First-principles data

ordered CuIn0.5Al0.5O2 [Imm2], (100)-plane biaxial strain: -1%
functional: SevenNet-0+D3(BJ) (machine-learned potential)
V/N: 11.8 Å^3/atom

ordered Ga0.75Al0.25Te0.125Se0.875 [P3m1], (10-10)-plane biaxial strain: +1%
functional: r2SCAN+D3(BJ)
V/N: 25.7 Å^3/atom

InMnO3 [P63/mmc], no spin
functional: DFT (PBEsol)
V/N: 10.9 Å^3/atom

Mn2Fe2CoNi3 [P4mm], at 20 GPa
functional: DFT (PBEsol)
V/N: 9.7 Å^3/atom